{"compound": "luzonite Ga0.75Al0.25As", "space_group": "P-43m", "system": "point defect Pt_i, ordered structure, atoms exchanged with the bulk elements", "method": "HSE06", "remark": "a lower state may be missing; a hybrid suits this metal reservoir poorly; not checked against measurements", "E_form (EF at midgap) [eV]": 1.42, "lowest-formation-energy charge state at midgap [e]": 0.00, "formation energy (charge +1, Fermi level at VBM) [eV]": 1.18, "formation energy (charge 0, Fermi level at VBM) [eV]": 1.42}
{"compound": "ordered Ga0.25Al0.75P", "space_group": "P-43m", "system": "point defect Ge_Ga, ordered structure, atoms exchanged with the bulk elements", "method": "rev-vdW-DF2 with HSE06 band edges", "remark": "not checked against measurements", "E_form (EF at midgap) [eV]": 0.90, "lowest-formation-energy charge state at midgap [e]": 1}
{"compound": "ordered In0.75Al0.25As", "space_group": "P-43m", "system": "point defect Pt_Al, ordered structure, atoms exchanged with the bulk elements", "method": "HSE06", "remark": "a lower state may be missing; a hybrid suits this metal reservoir poorly; not checked against measurements", "E_form (EF at midgap) [eV]": 2.31, "lowest-formation-energy charge state at midgap [e]": 0.00, "formation energy (charge +1, Fermi level at VBM) [eV]": 1.96, "formation energy (charge 0, Fermi level at VBM) [eV]": 2.31}
{"compound": "Pb2ZrTiO6", "space_group": "R3m", "system": "point defect Au_i, using elemental reference phases for the atomic chemical potentials", "method": "rev-vdW-DF2 with HSE06 band edges", "remark": "a lower state may be missing; not checked against measurements", "E_form (EF at midgap) [eV]": 3.56, "lowest-formation-energy charge state at midgap [e]": 1}
{"compound": "Al7BN8", "space_group": "Cm", "system": "point defect Ti_i, ordered structure, atoms exchanged with the bulk elements", "method": "HSE06", "remark": "a lower state may be missing; the guest may have taken a host atom's site; a hybrid suits this metal reservoir poorly; not checked against measurements", "E_form (EF at midgap) [eV]": 1.09, "lowest-formation-energy charge state at midgap [e]": 2, "formation energy (charge +2, Fermi level at VBM) [eV]": -3.96, "formation energy (charge +1, Fermi level at VBM) [eV]": -1.05}
{"compound": "MgZnSe2", "space_group": "P-4m2", "system": "Sc on Zn's site, an ordered alloy, with the pure elements as reservoirs", "method": "HSE06", "remark": "a hybrid suits this metal reservoir poorly; not checked against measurements", "E_form (EF at midgap) [eV]": -1.85, "lowest-formation-energy charge state at midgap [e]": 1, "formation energy (charge +1, Fermi level at VBM) [eV]": -3.32, "formation energy (charge 0, Fermi level at VBM) [eV]": -0.53}
{"compound": "cubic Sc2O3", "space_group": "Ia-3", "system": "interstitial Ta, with the pure elements as reservoirs", "method": "HSE06", "remark": "a lower state may be missing; a hybrid suits this metal reservoir poorly; not checked against measurements", "E_form (EF at midgap) [eV]": 2.71, "lowest-formation-energy charge state at midgap [e]": 4, "formation energy (charge +4, Fermi level at VBM) [eV]": -8.71, "formation energy (charge +3, Fermi level at VBM) [eV]": -5.39, "formation energy (charge +2, Fermi level at VBM) [eV]": -1.87, "formation energy (charge +1, Fermi level at VBM) [eV]": 2.09}
{"compound": "rhombohedral Bi2Te3", "system": "vanadium-on-Bi substitution, using elemental reference phases for the atomic chemical potentials", "method": "rev-vdW-DF2 with HSE06 band edges", "remark": "not checked against measurements", "E_form (EF at midgap) [eV]": 0.57, "lowest-formation-energy charge state at midgap [e]": 0.00}
{"compound": "B1 PbS", "system": "point defect B_i, using elemental reference phases for the atomic chemical potentials", "method": "HSE06", "remark": "a lower state may be missing; not checked against measurements", "E_form (EF at midgap) [eV]": 1.67, "lowest-formation-energy charge state at midgap [e]": 3, "formation energy (charge +3, Fermi level at VBM) [eV]": 0.46, "formation energy (charge +1, Fermi level at VBM) [eV]": 2.01}
{"compound": "zircon-type ZrSiO4", "system": "point defect Ga_Si, using elemental reference phases for the atomic chemical potentials", "method": "HSE06", "remark": "not checked against measurements", "E_form (EF at midgap) [eV]": 3.92, "lowest-formation-energy charge state at midgap [e]": -1, "formation energy (charge +1, Fermi level at VBM) [eV]": 6.12, "formation energy (charge 0, Fermi level at VBM) [eV]": 6.45, "formation energy (charge -1, Fermi level at VBM) [eV]": 7.15}
{"compound": "Mg3CdTe4", "space_group": "P-43m", "system": "Zn on Cd's site, an ordered alloy, with the pure elements as reservoirs", "method": "HSE06", "remark": "not checked against measurements", "E_form (EF at midgap) [eV]": -0.01, "lowest-formation-energy charge state at midgap [e]": 0.00, "formation energy (charge 0, Fermi level at VBM) [eV]": -0.01}
{"compound": "ordered Ga0.125Al0.875N", "space_group": "Cm", "system": "point defect Li_Al, chemically ordered alloy, 2a site, 4 N neighbors, mean bond length 1.90 Å, elemental reservoirs", "method": "r2SCAN with HSE06 band edges", "remark": "a lower state may be missing; not checked against measurements", "E_form (EF at midgap) [eV]": 4.11, "lowest-formation-energy charge state at midgap [e]": -2}
{"compound": "InAl3As4", "space_group": "P-43m", "system": "B on As's site, an ordered alloy, with the pure elements as reservoirs", "method": "r2SCAN with HSE06 band edges", "remark": "not checked against measurements", "E_form (EF at midgap) [eV]": 2.97, "lowest-formation-energy charge state at midgap [e]": -2}
{"compound": "wurtzite CdS", "space_group": "P63mc", "system": "Rh on Cd's site, with the pure elements as reservoirs", "method": "rev-vdW-DF2 with HSE06 band edges", "remark": "not checked against measurements", "E_form (EF at midgap) [eV]": 2.53, "lowest-formation-energy charge state at midgap [e]": 0.00}
{"compound": "rhombohedral LiNbO3", "space_group": "R3c", "system": "point defect Cd_Nb, under the most favourable growth conditions for the dopant, Δμ_Cd = -1.44 eV and Δμ_Nb = -7.72 eV relative to the elemental phases", "method": "r2SCAN with HSE06 band edges", "remark": "not checked against measurements", "E_form (EF at midgap) [eV]": 2.37}
{"compound": "tetragonal BaTiO3", "space_group": "P4mm", "system": "point defect K_i, using elemental reference phases for the atomic chemical potentials", "method": "r2SCAN with HSE06 band edges", "remark": "the perfect host is probably unstable at 0 K; a lower state may be missing; not checked against measurements", "E_form (EF at midgap) [eV]": 4.78, "lowest-formation-energy charge state at midgap [e]": 1}
{"compound": "MgZnO2", "space_group": "Pmc21", "system": "Ga on Mg's site, an ordered alloy, with the pure elements as reservoirs", "method": "HSE06", "remark": "not checked against measurements", "E_form (EF at midgap) [eV]": 0.60, "lowest-formation-energy charge state at midgap [e]": 1, "formation energy (charge +1, Fermi level at VBM) [eV]": -1.33}
{"compound": "ordered AlSb0.125As0.875", "space_group": "F-43m", "system": "point defect Pd_i, ordered structure, atoms exchanged with the bulk elements", "method": "rev-vdW-DF2 with HSE06 band edges", "remark": "a lower state may be missing; not checked against measurements", "E_form (EF at midgap) [eV]": 0.76, "lowest-formation-energy charge state at midgap [e]": 0.00}
{"compound": "orthorhombic perovskite PbZrO3", "space_group": "Pbam", "system": "point defect Au_i, using elemental reference phases for the atomic chemical potentials", "method": "rev-vdW-DF2 with HSE06 band edges", "remark": "a lower state may be missing; not checked against measurements", "E_form (EF at midgap) [eV]": 2.85, "lowest-formation-energy charge state at midgap [e]": 1}
{"compound": "B-Ta2O5", "space_group": "C2/c", "system": "point defect As_O, 8f Wyckoff site, 2 Ta neighbours at a mean 1.92 Å, elemental reservoirs", "method": "HSE06", "remark": "not checked against measurements", "E_form (EF at midgap) [eV]": 2.73, "lowest-formation-energy charge state at midgap [e]": 5, "formation energy (charge +5, Fermi level at VBM) [eV]": -9.15, "formation energy (charge +3, Fermi level at VBM) [eV]": -3.24, "formation energy (charge -1, Fermi level at VBM) [eV]": 11.76}
{"compound": "zircon-type HfSiO4", "system": "point defect Pd_Si, using elemental reference phases for the atomic chemical potentials", "method": "r2SCAN with HSE06 band edges", "remark": "not converged with the cell's size; not checked against measurements", "E_form (EF at midgap) [eV]": 10.23, "lowest-formation-energy charge state at midgap [e]": -1}
{"compound": "ordered Ga0.75Al0.25P", "space_group": "P-43m", "system": "point defect Fe_Al, ordered structure, atoms exchanged with the bulk elements", "method": "r2SCAN with HSE06 band edges", "remark": "not checked against measurements", "E_form (EF at midgap) [eV]": 2.00, "lowest-formation-energy charge state at midgap [e]": -1}
{"compound": "CdTe", "system": "point defect Cl_i, using elemental reference phases for the atomic chemical potentials", "method": "rev-vdW-DF2 with HSE06 band edges", "remark": "a lower state may be missing; not checked against measurements", "E_form (EF at midgap) [eV]": 0.09, "lowest-formation-energy charge state at midgap [e]": -1}
{"compound": "ordered In0.25Al0.75P", "space_group": "P-43m", "system": "point defect Zn_Al, ordered structure, atoms exchanged with the bulk elements", "method": "rev-vdW-DF2 with HSE06 band edges", "remark": "not checked against measurements", "E_form (EF at midgap) [eV]": 1.01, "lowest-formation-energy charge state at midgap [e]": -1}